First-principles data

CaMg3 (I4/mmm), on the lattice of Mg3Y by r²SCAN → DOS within ~0.2 eV of E_F 0.575 states/eV per atom
CdNSe3 (R-3) by r2SCAN+D3(BJ) → DOS within ~0.2 eV of E_F 0.173 states/eV per atom
N2Ti3 (R-3m), on the lattice of Hf3N2 by revTPSS → DOS within ~0.2 eV of E_F 0.610 states/eV per atom
Al4Pt (I4/mmm), on the lattice of CoAl4 by MS1 → DOS within ~0.2 eV of E_F 0.309 states/eV per atom
CrNb3V2 (Cmmm) by rMS-RPBEl → DOS within ~0.2 eV of E_F 1.527 states/eV per atom
Al3CuSn2Y3 (P-62m) by optB88-vdW → DOS within ~0.2 eV of E_F 0.478 states/eV per atom
AgCu2 (P63/mmc) by vdW-DF3-opt2 → DOS within ~0.2 eV of E_F 0.293 states/eV per atom
AgHf2Pd (Fm-3m) by HSEsol → DOS within ~0.2 eV of E_F 0.892 states/eV per atom, Fermi-surface average of v_F 4.434 10⁵ m/s
CuGe2P3 (Imm2) by DFT-LDA → DOS within ~0.2 eV of E_F 0.073 states/eV per atom
ZrZn7 (Fm-3m) by GGA-PBEsol → DOS within ~0.2 eV of E_F 0.643 states/eV per atom, Hill-averaged shear modulus G_H 23.14 GPa, E_VRH 63.91 GPa, C11 99.06 GPa, C12 84.51 GPa, C44 47.61 GPa
CaPbRh2Tl (I4mm), at 5 GPa by optB86b-vdW → DOS within ~0.2 eV of E_F 0.432 states/eV per atom
FeTi3 (Immm) by optB88-vdW → DOS within ~0.2 eV of E_F 1.114 states/eV per atom, Fermi-surface average of v_F 2.380 10⁵ m/s
Ag2Ni3In (R-3m) by DFT-LDA → DOS within ~0.2 eV of E_F 0.749 states/eV per atom
HfW (P4/nmm) by optB88-vdW → DOS within ~0.2 eV of E_F 1.273 states/eV per atom, Fermi-surface average of v_F 3.285 10⁵ m/s
AlIrNbTi (F-43m) by r2SCAN+SOC (remark: not the ground state) → DOS within ~0.2 eV of E_F 0.325 states/eV per atom, largest local magnetic moment (spin contribution) 1.567 Bohr magnetons, largest orbital moment magnitude on any atom 0.022 Bohr magnetons
ordered Si0.5Ge0.125Sn0.375 (Cmm2) by DFT-LDA → DOS within ~0.2 eV of E_F 0.024 states/eV per atom
Mo5Nb (Cmmm) by DFT-LDA → DOS within ~0.2 eV of E_F 0.544 states/eV per atom
CuO4Sr2Zn (P4/mmm), +2% biaxial strain in the (001) plane by r2SCAN-L → DOS within ~0.2 eV of E_F 0.095 states/eV per atom
La2NiCu (Amm2), on the lattice of La2PdCu by r2SCAN+rVV10 → DOS within ~0.2 eV of E_F 0.956 states/eV per atom, Fermi-surface average of v_F 3.291 10⁵ m/s
LaSi2SrZn2 (P-3m1) by GGA-PBEsol (remark: doubtful: the average over energy may be far from the value at the Fermi level itself, and can even change the other way) → DOS within ~0.2 eV of E_F 0.425 states/eV per atom
ordered ZrSiTe0.5Se0.5 (P4mm), +1% biaxial strain in the (110) plane by HSE → DOS within ~0.2 eV of E_F 0.107 states/eV per atom, strain energy per atom 1.946 meV atom⁻¹, ⟨σ_∥⟩ (tension positive) 1.530 GPa
ScZn3 (Pm-3m) by GGA-PBEsol → DOS within ~0.2 eV of E_F 0.802 states/eV per atom, Fermi-surface average of v_F 4.920 10⁵ m/s, orientationally averaged unscreened plasma frequency 6.601 eV, directionally averaged resistivity–mean free path product 6.999 10⁻¹⁶ Ω m²
MoPtRhW (Pmmm) by GGA-PBEsol → DOS within ~0.2 eV of E_F 0.691 states/eV per atom, Fermi-surface average of v_F 4.383 10⁵ m/s, Hill-averaged shear modulus G_H 172.9 GPa, E_VRH 438.3 GPa, orientationally averaged unscreened plasma frequency 6.321 eV, directionally averaged resistivity–mean free path product 8.254 10⁻¹⁶ Ω m²
W2AlC (P63/mmc) by AM05 → DOS within ~0.2 eV of E_F 0.604 states/eV per atom